Simulation summary

Within r2SCAN, the (11-20) surface of CoPd3 in R-3m (4.0 Å film) is found to have a work function of 4.52 eV.
Within PBEsol, MoP2 in P21 is found to have a volume of 14.4 Å³/atom.
Nickel at the copper position in LiCuIn₂S₄ in I4̄ (1 of 4 replaced) was studied in optB88-vdW, where its net spin moment of the cell equals 1 μB and its largest spin moment on one atom equals 0.821 μB.
Within LDA, vanadium at the nickel position in L10 NiFe (25% V doping) (remark: doubtful) is found to have a density of states within about 0.4 eV of the Fermi level of 1.219 states/eV per atom, a spin polarisation near the Fermi level of -5.72 %, a net spin moment of the cell of 7.743 μB and a largest spin moment on one atom of 1.779 μB.
Co₄Sb₄Te₃S in P1 was studied in HSE06 (remark: doubtful: it includes the strain energy of another functional's geometry), where its energy of formation equals -0.22 eV/atom.
Within RS-DDH, lead at the gallium position in tetragonal AGS (1 of 16 replaced) (remark: doubtful) is found to have a calculated widest gap near the Fermi level of 0.782 eV. As measured, undoped AgGaS2 (chalcopyrite, I-42d) has a band gap of 2.64 eV.
Within PBEsol, In₂GaAlSe₆ in C2/c is found to have a calculated smallest direct gap of 0.596 eV.
Within HSE06, Sc₃GaCN in P3̄m1 is found to have a density of states within about 0.4 eV of the Fermi level of 0.406 states/eV per atom.
Within r2SCAN, zinc at the magnesium position (site 1 of 2) in SrMg₂Rh in R3m (1 of 16 replaced) is found to have a substitution energy of -0.39 eV.
The (100) surface of YMnFeSi2 in I-4m2 (7.7 Å film) was studied in LDA, where its density of states within about 0.2 eV of the Fermi level equals 0.755 states/eV per atom, its spin polarisation near the Fermi level equals -27.32 % and its largest spin moment on one atom equals 2.496 μB.
A neutral sulfur-site vacancy in KVS₂O₈ in R3̄ (36-atom supercell) was studied in PBEsol, where its net spin moment of the cell equals 0.000 μB and its largest spin moment on one atom equals 1.193 μB.
Neutral iron on the rhodium site in FeRh₂Al₃ in P4/mmm (24-atom cell, chemical potentials of the pure elements) was studied in LAK (remark: doubtful: it includes the strain energy of another functional's geometry), where its defect formation energy equals 2.44 eV.
In₂Ga₁₃Al₉N₁₅P₉ in P31m (dopants close together) was studied in r²SCAN+SOC, where its density of states within about 0.4 eV of the Fermi level equals 0.067 states/eV per atom.
ZnGa2SnN4 in Pmm2 was studied in MACE-MPA-0 (machine-learned potential), where its shear modulus (Hill average) equals 74.37 GPa, its Young's modulus (Hill average) equals 190.2 GPa, its Poisson's ratio (Hill average) equals 0.278, its longitudinal speed of sound in a polycrystal equals 6.290 km/s, its transverse speed of sound in a polycrystal equals 3.486 km/s and its elastic Debye temperature equals 493.3 K.
Neutral gallium on the phosphorus site (next to 4 Al) in Ga₂Al₃P₃Sb₂ in Imm2 (30-atom supercell) was studied in PBEsol (remark: doubtful: it relaxed to a cell whose proportions differ from the given one's by over 8%), where its net spin moment of the cell equals 0.333 μB and its largest spin moment on one atom equals 0.052 μB.
Se substituting for Al in 2H-CuAlO2 in P63/mmc (1 in 8) was studied in MVS, where its net spin moment of the cell equals 1.003 μB and its largest spin moment on one atom equals 0.428 μB.